According to PET-OMAD-S (machine-learned potential), a neutral tellurium antisite on the zirconium site (Te_Zr) in HfNbTe8Zr2 (P-1) (24-atom cell, from the pure elements) (remark: doubtful: it includes the strain energy of another functional's geometry) has a formation enthalpy of 3.69 eV. At the LDA level, a thin film exposing the (001) face of Co4Fe3 (about 10 Å thick ({100} on the underlying cubic axes), with Pd for the outermost Co) shows a workfunction of 5.28 eV. At the PET-OMat-S (machine-learned potential) level, a neutral phosphorus antisite on the palladium site (P_Pd) in P2Pd2Zr (P-3m1) (30-atom cell, from the pure elements) shows a formation enthalpy of 2.05 eV. According to HSE06, a neutral native barium interstitial (Ba_i) in Ba3O9PbTi2 (P-3m1) (30-atom cell) has a largest displacement of a host atom of 0.855 Å. At the HSE06 level, a (101)-oriented surface of Mn5Nb4Ta (P4/mmm) (5.9 Å film) (remark: doubtful: it includes the strain energy of another functional's geometry) shows a surface formation energy of 3.63 J/m². According to HISS, GeTi5 (Cmmm) has a density of electronic states g(E) within roughly 0.2 eV on either side of the Fermi level of 0.528 states/eV per atom. At the r2SCAN+rVV10 level, arsenic on the selenium site (As_Se) in kesterite-type Ag2GeSe4Zn (1 in 16) (remark: doubtful: it includes the strain energy of another functional's geometry) shows a ΔE_sub of 1.41 eV. According to PBEsol, BeHgTe3Zn (Imm2) has an electron effective mass m* of 0.08 m0.